{"formula": "NpSe6Tl8", "sg": "R-3", "case": "237Np Mössbauer spectroscopy", "xc": "r2SCAN+rVV10", "Np Mössbauer shift δ (w.r.t. NpAl2) [mm/s]": 0.00}
{"formula": "Ba2LiNpO6", "sg": "C2/m", "case": "237Np Mössbauer spectroscopy", "xc": "r2SCAN", "Np Mössbauer shift δ (w.r.t. NpAl2) [mm/s]": -85, "nuclear quadrupole coupling constant of neptunium [mm/s]": -2.99, "EFG Vzz (Np) [×10²¹ V/m²]": -1.53, "η of the EFG at Np": 0.81}
{"formula": "GdNpRu2", "sg": "P4/mmm", "case": "237Np Mössbauer spectroscopy", "xc": "r2SCAN", "Np Mössbauer shift δ (w.r.t. NpAl2) [mm/s]": -36}
{"formula": "SrIn2NpF8", "sg": "Pmmm", "case": "237Np Mössbauer spectrum", "xc": "r2SCAN", "Np Mössbauer shift δ (w.r.t. NpAl2) [mm/s]": -4}
{"formula": "ZnNpF6·3H2O", "sg": "C2/c", "case": "237Np Mössbauer spectroscopy", "xc": "r2SCAN", "Np Mössbauer shift δ (w.r.t. NpAl2) [mm/s]": -5}
{"formula": "K2NpO6Ta", "sg": "Fm-3m", "case": "237Np Mössbauer spectroscopy", "xc": "r2SCAN", "Np Mössbauer shift δ (w.r.t. NpAl2) [mm/s]": -38}
{"formula": "C2MoNp", "sg": "Pnma", "case": "237Np Mössbauer spectroscopy", "xc": "r2SCAN", "Np Mössbauer shift δ (w.r.t. NpAl2) [mm/s]": -12}
{"formula": "Cl6GaNpPb", "sg": "P-31c", "case": "237Np Mössbauer spectroscopy", "xc": "r2SCAN", "Np Mössbauer shift δ (w.r.t. NpAl2) [mm/s]": 29}